Simulation summary

| Compound | Symmetry | Theory | Formation energy from the elements [eV atom⁻¹] |
|---|---|---|---|
| Y3HgTe2 | Immm | r2SCAN+rVV10 | -1.3 |